With the Boltzmann equation for a metal (on r2SCAN's electron-phonon coupling, with PBEsol's spin-orbit correction), we obtain for Ti2Ta3Mo4 (space group P-3m1) a mean free path of electrons at 300 K in r2SCAN, with any correction for spin-orbit coupling of 3.0 nm, a phonon-limited resistivity at 300 K in r2SCAN, with any correction for spin-orbit coupling of 32.22 μΩ cm, a resistivity at 300 K of a square wire 8 nm wide in r2SCAN, with any correction for spin-orbit coupling of 37.4 μΩ cm, a Drude lifetime of the electrons at 300 K of 6.5 fs, a ratio of the highest to the lowest resistivity by direction in r2SCAN, with any correction for spin-orbit coupling of 1.16 and a phonon-limited resistivity at 300 K along the best direction in r2SCAN, with any correction for spin-orbit coupling of 29.25 μΩ cm. Calculations on TiWCu (space group P4/nmm) with the Boltzmann equation for a metal (on r2SCAN's electron-phonon coupling, with PBEsol's spin-orbit correction) yield a mean free path of electrons at 300 K in r2SCAN, with any correction for spin-orbit coupling of 9.2 nm, a phonon-limited resistivity at 300 K of 14.90 μΩ cm, a resistivity at 300 K of a square wire 8 nm wide in r2SCAN, with any correction for spin-orbit coupling of 25.0 μΩ cm, a Drude lifetime of the electrons at 300 K in r2SCAN, with any correction for spin-orbit coupling of 18.0 fs, a ratio of the highest to the lowest resistivity by direction in r2SCAN, with any correction for spin-orbit coupling of 2.07 and a phonon-limited resistivity at 300 K along the best direction in r2SCAN, with any correction for spin-orbit coupling of 12.33 μΩ cm. With the Boltzmann equation for a metal (on r2SCAN's electron-phonon coupling, with PBEsol's spin-orbit correction), we obtain for Lu2C (space group R-3m) a mean free path of electrons at 300 K in r2SCAN, with any correction for spin-orbit coupling of 6.8 nm, a phonon-limited resistivity at 300 K in r2SCAN, with any correction for spin-orbit coupling of 53.47 μΩ cm, a resistivity at 300 K of a square wire 8 nm wide in r2SCAN, with any correction for spin-orbit coupling of 59.4 μΩ cm, a Drude lifetime of the electrons at 300 K in r2SCAN, with any correction for spin-orbit coupling of 23.2 fs, a ratio of the highest to the lowest resistivity by direction of 10.25 and a phonon-limited resistivity at 300 K along the best direction of 37.39 μΩ cm. Calculations on PaN (space group Fm-3m) with the Boltzmann equation for a metal (on r2SCAN's electron-phonon coupling, with PBEsol's spin-orbit correction) yield a mean free path of electrons at 300 K in r2SCAN, with any correction for spin-orbit coupling of 22.9 nm, a phonon-limited resistivity at 300 K of 6.30 μΩ cm, a resistivity at 300 K of a square wire 8 nm wide in r2SCAN, with any correction for spin-orbit coupling of 18.0 μΩ cm, a Drude lifetime of the electrons at 300 K in r2SCAN, with any correction for spin-orbit coupling of 43.6 fs, a ratio of the highest to the lowest resistivity by direction in r2SCAN, with any correction for spin-orbit coupling of 1.00 and a phonon-limited resistivity at 300 K along the best direction in r2SCAN, with any correction for spin-orbit coupling of 6.30 μΩ cm. With phonons alone in r2SCAN, at 300 K, we obtain for MgTi4N5 (space group I4/m) a mean free path of electrons at 300 K in r2SCAN, with any correction for spin-orbit coupling of 5.2 nm and a phonon-limited resistivity at 300 K of 24.20 μΩ cm. Calculations on Y2Pd4P3 (space group I-4m2) with phonons alone in r2SCAN, at 300 K yield a mean free path of electrons at 300 K in r2SCAN, with any correction for spin-orbit coupling of 6.6 nm and a phonon-limited resistivity at 300 K of 67.84 μΩ cm. With phonons alone in r2SCAN, at 300 K, we obtain for ScZr2N3 (space group I4/mmm) a mean free path of electrons at 300 K in r2SCAN, with any correction for spin-orbit coupling of 7.4 nm and a phonon-limited resistivity at 300 K in r2SCAN, with any correction for spin-orbit coupling of 14.14 μΩ cm. With the Boltzmann equation for a metal (on r2SCAN's electron-phonon coupling, with PBEsol's spin-orbit correction), we obtain for Zr5CSb3 (space group P63/mcm) a mean free path of electrons at 300 K in r2SCAN, with any correction for spin-orbit coupling of 1.9 nm, a phonon-limited resistivity at 300 K of 183.37 μΩ cm, a resistivity at 300 K of a square wire 8 nm wide in r2SCAN, with any correction for spin-orbit coupling of 126.8 μΩ cm, a Drude lifetime of the electrons at 300 K in r2SCAN, with any correction for spin-orbit coupling of 6.4 fs, a ratio of the highest to the lowest resistivity by direction in r2SCAN, with any correction for spin-orbit coupling of 2.42 and a phonon-limited resistivity at 300 K along the best direction in r2SCAN, with any correction for spin-orbit coupling of 111.60 μΩ cm. Calculations on Hf2Ti3C4 (space group C2/m) with the Boltzmann equation for a metal (on r2SCAN's electron-phonon coupling, with PBEsol's spin-orbit correction) yield a mean free path of electrons at 300 K in r2SCAN, with any correction for spin-orbit coupling of 11.6 nm, a phonon-limited resistivity at 300 K in r2SCAN, with any correction for spin-orbit coupling of 18.61 μΩ cm, a resistivity at 300 K of a square wire 8 nm wide in r2SCAN, with any correction for spin-orbit coupling of 31.6 μΩ cm, a Drude lifetime of the electrons at 300 K of 21.54 fs, a ratio of the highest to the lowest resistivity by direction in r2SCAN, with any correction for spin-orbit coupling of 2.45 and a phonon-limited resistivity at 300 K along the best direction in r2SCAN, with any correction for spin-orbit coupling of 14.01 μΩ cm. Calculations on YGa2 (space group P6/mmm) with phonons alone in r2SCAN, at 300 K yield a mean free path of electrons at 300 K in r2SCAN, with any correction for spin-orbit coupling of 6.1 nm and a phonon-limited resistivity at 300 K in r2SCAN, with any correction for spin-orbit coupling of 27.73 μΩ cm. Calculations on Tl5Pb4 (space group I4/mmm) with the Boltzmann equation for a metal (on r2SCAN's electron-phonon coupling, with PBEsol's spin-orbit correction) yield a mean free path of electrons at 300 K in r2SCAN, with any correction for spin-orbit coupling of 2.9 nm, a phonon-limited resistivity at 300 K in r2SCAN, with any correction for spin-orbit coupling of 70.13 μΩ cm, a resistivity at 300 K of a square wire 8 nm wide in r2SCAN, with any correction for spin-orbit coupling of 78.1 μΩ cm, a Drude lifetime of the electrons at 300 K in r2SCAN, with any correction for spin-orbit coupling of 2.7 fs, a ratio of the highest to the lowest resistivity by direction of 1.29 and a phonon-limited resistivity at 300 K along the best direction of 59.56 μΩ cm. Calculations on V3Mo3Si2 (space group R32) with phonons alone in r2SCAN, at 300 K yield a mean free path of electrons at 300 K in r2SCAN, with any correction for spin-orbit coupling of 5.0 nm and a phonon-limited resistivity at 300 K in r2SCAN, with any correction for spin-orbit coupling of 39.86 μΩ cm. Calculations on WC-type RuB with phonons alone in r2SCAN, at 300 K yield a mean free path of electrons at 300 K in r2SCAN, with any correction for spin-orbit coupling of 16.7 nm and a phonon-limited resistivity at 300 K in r2SCAN, with any correction for spin-orbit coupling of 6.58 μΩ cm. With phonons alone in r2SCAN, at 300 K, we obtain for Zr4CN (space group I41md) a mean free path of electrons at 300 K in r2SCAN, with any correction for spin-orbit coupling of 4.2 nm and a phonon-limited resistivity at 300 K in r2SCAN, with any correction for spin-orbit coupling of 42.61 μΩ cm. Calculations on ZrNi4P2 (space group P42/mnm) with phonons alone in r2SCAN, at 300 K yield a mean free path of electrons at 300 K in r2SCAN, with any correction for spin-orbit coupling of 3.2 nm and a phonon-limited resistivity at 300 K of 42.97 μΩ cm. With phonons alone in r2SCAN, at 300 K, we obtain for Ti2SiC MAX phase a mean free path of electrons at 300 K in r2SCAN, with any correction for spin-orbit coupling of 7.8 nm and a phonon-limited resistivity at 300 K of 17.62 μΩ cm. Calculations on Zr3NbC4 (space group R-3m) with phonons alone in r2SCAN, at 300 K yield a mean free path of electrons at 300 K in r2SCAN, with any correction for spin-orbit coupling of 4.8 nm and a phonon-limited resistivity at 300 K in r2SCAN, with any correction for spin-orbit coupling of 36.96 μΩ cm. Calculations on LaCu2Ge2 (space group I4/mmm) with phonons alone in r2SCAN, at 300 K yield a mean free path of electrons at 300 K in r2SCAN, with any correction for spin-orbit coupling of 11.3 nm and a phonon-limited resistivity at 300 K of 14.86 μΩ cm. With the Boltzmann equation for a metal (on r2SCAN's electron-phonon coupling, with PBEsol's spin-orbit correction), we obtain for Ni2SbTe (space group P-6m2) a mean free path of electrons at 300 K in r2SCAN, with any correction for spin-orbit coupling of 7.4 nm, a phonon-limited resistivity at 300 K of 15.83 μΩ cm, a resistivity at 300 K of a square wire 8 nm wide in r2SCAN, with any correction for spin-orbit coupling of 28.2 μΩ cm, a Drude lifetime of the electrons at 300 K in r2SCAN, with any correction for spin-orbit coupling of 11.0 fs, a ratio of the highest to the lowest resistivity by direction in r2SCAN, with any correction for spin-orbit coupling of 1.17 and a phonon-limited resistivity at 300 K along the best direction in r2SCAN, with any correction for spin-orbit coupling of 15.04 μΩ cm. Calculations on Sc4GaS2 (space group Cmcm) with phonons alone in r2SCAN, at 300 K yield a mean free path of electrons at 300 K in r2SCAN, with any correction for spin-orbit coupling of 2.6 nm and a phonon-limited resistivity at 300 K of 90.91 μΩ cm. Calculations on Ti2Re (space group P-3m1) with the Boltzmann equation for a metal (on r2SCAN's electron-phonon coupling, with PBEsol's spin-orbit correction) yield a mean free path of electrons at 300 K in r2SCAN, with any correction for spin-orbit coupling of 5.4 nm, a phonon-limited resistivity at 300 K in r2SCAN, with any correction for spin-orbit coupling of 23.80 μΩ cm, a resistivity at 300 K of a square wire 8 nm wide in r2SCAN, with any correction for spin-orbit coupling of 20.1 μΩ cm, a Drude lifetime of the electrons at 300 K of 11.2 fs, a ratio of the highest to the lowest resistivity by direction in r2SCAN, with any correction for spin-orbit coupling of 2.38 and a phonon-limited resistivity at 300 K along the best direction in r2SCAN, with any correction for spin-orbit coupling of 14.61 μΩ cm. Calculations on Ba2CuZn (space group P63/mmc) with phonons alone in r2SCAN, at 300 K yield a mean free path of electrons at 300 K in r2SCAN, with any correction for spin-orbit coupling of 4.9 nm and a phonon-limited resistivity at 300 K of 46.94 μΩ cm. Calculations on W (space group Im-3m) with the Boltzmann equation for a metal (on r2SCAN's electron-phonon coupling, with PBEsol's spin-orbit correction) yield a mean free path of electrons at 300 K in r2SCAN, with any correction for spin-orbit coupling of 22.0 nm, a phonon-limited resistivity at 300 K in r2SCAN, with any correction for spin-orbit coupling of 5.19 μΩ cm, a resistivity at 300 K of a square wire 8 nm wide in r2SCAN, with any correction for spin-orbit coupling of 19.9 μΩ cm, a Drude lifetime of the electrons at 300 K of 20.6 fs, a ratio of the highest to the lowest resistivity by direction in r2SCAN, with any correction for spin-orbit coupling of 1.00 and a phonon-limited resistivity at 300 K along the best direction in r2SCAN, with any correction for spin-orbit coupling of 5.19 μΩ cm. With the Boltzmann equation for a metal (on r2SCAN's electron-phonon coupling, with PBEsol's spin-orbit correction), we obtain for Sc3ReO (space group C2/m) a mean free path of electrons at 300 K in r2SCAN, with any correction for spin-orbit coupling of 2.9 nm, a phonon-limited resistivity at 300 K in r2SCAN, with any correction for spin-orbit coupling of 90.28 μΩ cm, a resistivity at 300 K of a square wire 8 nm wide in r2SCAN, with any correction for spin-orbit coupling of 92.0 μΩ cm, a Drude lifetime of the electrons at 300 K in r2SCAN, with any correction for spin-orbit coupling of 9.2 fs, a ratio of the highest to the lowest resistivity by direction of 1.71 and a phonon-limited resistivity at 300 K along the best direction of 77.48 μΩ cm.